Calculated properties

When the (110) surface of Fe2Pd3Au in P4/mmm (7.7 Å film) is calculated with DFT-r2SCAN, the surface energy per unit area is 1.68 J/m^2. When Zr3Fe2Au in P4/mmm is calculated with MACE-MPA-0 (machine-learned potential), the softest optical mode frequency at q = 0 (negative if unstable) is 38.15 cm^-1. When MoAl<sub>5</sub> in R-3c, rhombohedral is calculated with HSEsol, the near-Fermi-level density of states (DOS, window half-width ≈ 0.4 eV) is 0.225 states/eV per atom. We ran DFT-r2SCAN on a B substitutional on C (B<sub>C</sub>) (site 1 of 5) in Ta<sub>4</sub>V<sub>5</sub>WC<sub>5</sub> in P3m1, trigonal (doped with 20% boron) and found that its near-Fermi-level density of states (DOS, window half-width ≈ 0.4 eV) is 0.438 states/eV per atom.